Calculations on the aqueous cleavage of the Si-N bond of Si(OH)3-N(SiH3)2 (a cluster model of silicon nitride) by NH2OH (by its O) (3 additional explicit water molecules, 1 M etchant, associative mechanism) with ωB97M-V/C-PCM//B3LYP-D4 (remark: this method missed its lab check; the change with temperature is unreliable; ωB97M-V's Si-N barriers are far below those from measured etch rates) yield a log10 of the reaction rate per bond in 1/s from the Eyring equation at 80 °C with 1 M etchant of -1.5.